Q: What does RPBE on r2SCAN geometries give for Hf diffusion by exchange with a vacancy in Ir (space group Fm-3m, cubic) (substitutional on the Ir site, paired with V_Ir) (remark: not checked against measurements)?
A: The migration barrier (in all three dimensions) is 2.34 eV, the top of the highest hop in which the guest moves (above the lowest guest-vacancy pair) is 1.55 eV and the solute-vacancy binding energy (positive if they attract) is 0.02 eV.

Q: What does RPBE give for the Rh adatom on fcc Rh(110) (ideal cut) (remark: the same calculation in r2SCAN missed its lab check)?
A: The migration barrier (along [-110]) is 0.50 eV, the activation energy of diffusion, formation plus migration (along [-110]) is 0.98 eV, the migration barrier (across [-110]) is 0.77 eV and the activation energy of diffusion, formation plus migration (across [-110]) is 1.25 eV.

Task: estimate the RPBE result for a native Ti interstitial (Ti(i)) in Ti5Si3 (space group P63/mcm, hexagonal) (remark: the same calculation in r2SCAN missed its lab check on diffusion in compounds; its lowest form is Ti on Si's site plus Si interstitial; a lower path may exist; uses lower magnetic states in which it wasn't relaxed).
Answer: migration barrier (in the basal plane) 2.63 eV, activation energy of diffusion, formation plus migration (in the basal plane, stoichiometric crystal at 300 °C) 5.12 eV and migration barrier counted from the lowest metastable state on its path (in the basal plane) 2.31 eV

Task: estimate the r²SCAN result for Ti hopping between interstitial positions in TaSi2 (space group P6222, hexagonal) (remark: not checked against measurements).
Answer: migration barrier (along [001]) 0.61 eV, migration barrier (in all three dimensions) 0.73 eV and solution energy at the highest saddle (against bulk Ti) 5.17 eV

Q: What does r²SCAN give for Ag diffusion by exchange with a vacancy in Ta (space group Im-3m, cubic) (substitutional on the Ta site, paired with V_Ta) (remark: not checked against measurements)?
A: The migration barrier (in all three dimensions) is 1.17 eV, the top of the highest hop in which the guest moves (above the lowest guest-vacancy pair) is 1.17 eV and the solute-vacancy binding energy (positive if they attract) is 0.30 eV.

Task: estimate the RPBE result for a vacancy on the Si sublattice at the Lu-terminated (010) surface of CrB-type LuSi (lowest-energy termination, no surface reconstruction) (remark: the same calculation in r2SCAN missed its lab check on pure metals' adatoms; uses lower magnetic states in which it wasn't relaxed; this ideal face wouldn't be stable in equilibrium).
Answer: migration barrier (along [001]) 2.42 eV, activation energy of diffusion, formation plus migration (along [001], stoichiometric crystal at 300 °C) 3.86 eV, migration barrier (across [001]) 2.60 eV and activation energy of diffusion, formation plus migration (across [001], stoichiometric crystal at 300 °C) 4.04 eV

Task: estimate the PBEsol on r2SCAN geometries result for Ni migration by the vacancy mechanism in WSi2 (space group I4/mmm) (on Si's site, paired with a vacancy of Si) (remark: not checked against measurements; a lower, disordered structure isn't counted; activation energies built on it missed their lab check).
Answer: migration barrier (within the (001) plane) 0.55 eV, upper bound on the migration barrier (in all three dimensions) 2.36 eV and top of the highest hop in which the guest moves (above the lowest guest-vacancy pair) 0.55 eV

Q: What does RPBE on r2SCAN geometries give for Si migration by the interstitial mechanism in Ti2N (space group P42/mnm) (remark: not checked against measurements; a lower, disordered structure isn't counted)?
A: The migration barrier (along [001]) is 0.26 eV, the migration barrier (in all three dimensions) is 2.16 eV, the solution energy at the highest saddle (against bulk Si) is 3.18 eV, the energy of the true interstitial above the lowest form, where it takes a host atom's site is 0.08 eV and the migration barrier as a true interstitial, never resting on a host atom's site is 0.17 eV.